LAK ΔSCF on r²SCAN geometries predicts that an Al atom (bonded to 6 O at 1.87 to 2.19 Å; 3.9 Å into the amorphous Al2O3 from the electrode's outer plane) in a stack of TiN(001)/a-Al₂O₃/TiN(001) stack (remark: atoms' shifts narrowly missed their lab check; one small model of the interface; the stack has a lower, rebuilt form; the shift's zero is unsure by a few tenths of an eV; the frozen core made Al's shifts 12% off in test molecules) has an Al 2p XPS chemical shift referenced to the average binding energy of amorphous Al₂O₃ sites 3 to 5.5 Å from the metal of 0.09 eV.
optB88-vdW//rev-vdW-DF2 predicts that the reaction SiHCl2* → SiHCl* + Cl* on Ir(111) (remark: not checked against measurements) has a reaction energy with each species adsorbed separately of -0.30 eV.